First-principles data

r2SCAN with semicore states run on a-InGaZnO₄ cooled at a rate of 270 × 10¹² K/s, Zn atom (bonded to 4 O at 1.94 to 2.03 Å), non-defective cell, melt-quench realization 7 (remark: such values missed their lab check; a learned potential made the glass) finished: ⁶⁷Zn NQCC (C_Q) = 28.5 MHz
r2SCAN+rVV10 run on a-SiO₂ surface at a coverage of 4.1 OH/nm², loss peak (mostly the antisymmetric C-H stretch of CH3 bonded to N) in the infrared difference spectrum (after less before, reacting groups only, field normal to the surface, 20 cm-1 line width) of the step O-H* + O-Hf(C5H5)(NMe2)2* → (O)2Hf(C5H5)(NMe2)* + HNMe2 (earlier: HfCp(NMe2)3 binds at O-H and loses NMe2 as HNMe2), simulation cell of 1.5 nm² (remark: not checked against measurements; one small patch, and a learned potential made the glass; the product may have lower forms) finished: lost infrared intensity, normalised to one cell and quoted for a single line of matching height = 8.1 km/mol
PBE0-D3(BJ)//ωB97X-D3(BJ) run on dissociative electron capture by gaseous CF₃CH=CHF to yield CF₃CHCF and H⁻, parent molecule: (E)-1,3,3,3-tetrafluoropropene (remark: not checked against measurements) finished: thermodynamic threshold (T = 0 K) = 4.10 eV
CCSD(T)//ωB97X-D3(BJ) run on I⁺ + V + 2e⁻ channel in the electron ionization of gas-phase VI (remark: not checked against measurements; includes a large, rough spin-orbit shift; a ground state's spin is unsure) finished: thermodynamic threshold (T = 0 K) = 13.05 eV
r2SCAN molecular dynamics run on uncovered W(110) substrate, one impact of a neutral 35 eV Ar atom, normal impact, in-plane distance from the aim point 0.87 Å for outermost-layer W and 0.84 Å for W at depth 2.1 Å, sample at 0 K, depths referenced to the topmost host atom, negative outward (remark: one trajectory, not a mean) finished: instantaneous depth of the bombarding particle 29 fs into the trajectory = -1.01 Å, instantaneous depth of the bombarding particle 36.6 fs into the trajectory = -0.98 Å, instantaneous depth of the bombarding particle 51.9 fs into the trajectory = -1.73 Å, instantaneous depth of the bombarding particle 65.2 fs into the trajectory = -2.77 Å, instantaneous depth of the bombarding particle 71.8 fs into the trajectory = -3.30 Å, instantaneous depth of the bombarding particle 84.8 fs into the trajectory = -4.36 Å
RPBE + harmonic transition-state theory on rescaled r2SCAN geometries and vibrations run on hexagonal Ti₅Si₃ [P6₃/mcm], interstitial O (Oᵢ) diffusion, fastest direction: [001], at 1 bar H₂O and 1 bar H₂, dilute limit, compound formation neglected (remark: not checked against measurements; beyond the dilute limit, so only a formal value) finished: log₁₀ of the permeability Φ (atoms m⁻¹ s⁻¹) at 100 °C = 25.2, log₁₀ of the permeability Φ (atoms m⁻¹ s⁻¹) at 400 °C = 22.7, log₁₀ of the permeability Φ (atoms m⁻¹ s⁻¹) at 800 °C = 21.7
ωB97X-D3(BJ) run on gaseous Co(SiCl3)(CO)4, name: tetracarbonyl(trichlorosilyl)cobalt finished: E_ZPE = 1.114 eV
r2SCAN-D4//ωB97X-D3(BJ) run on gas-phase ion-pair formation e⁻ + SeHEt → SeH⁻ + C2H5⁺ + e⁻ (remark: not checked against measurements) finished: thermodynamic threshold (T = 0 K) = 8.60 eV